{"formula": "BaAs₂Bi", "sg": "C2/m", "xc": "HSE06", "computed smallest direct gap [eV]": 1.017}
{"formula": "MoSnS₄", "sg": "Cm", "case": "+3% (100) biaxial strain", "xc": "r2SCAN+rVV10", "computed band gap [eV]": 0.00}